DFT results

Lu2ZrS5 (C2/c)
functional: DFT-HSE06
calculated direct band gap: 2.53 eV